Q: What does PBEsol give for ScZnInO<sub>4</sub> [R3m, no. 160]?
A: The lattice constant a is 3.401 Å, the lattice constant c is 26.43 Å, the density is 5.443 g/cm³, the mean distance to the nearest neighbour is 2.029 Å and the shortest distance between two atoms is 1.963 Å.

Task: estimate the MACE-MPA-0 (machine-learned potential) result for Ta<sub>2</sub>N (tantalum heminitride) [P-31m, no. 162].
Answer: shear modulus (Hill average) 105.8 GPa, Young's modulus (Hill average) 285.1 GPa, elastic constant C11 450.0 GPa, elastic constant C12 228.2 GPa, elastic constant C13 247.9 GPa and elastic constant C33 450.3 GPa
Measurements on Ta2N (P63/mmc) find a Young's modulus of 350 GPa (as-sputtered, less dense than annealed film, on sapphire, nanoindentation).